Computed values

orthorhombic GeO4Ti (P21212), Si at the Ge position, 1-in-8 replacement | r2SCAN | ΔE_sub -2.76 eV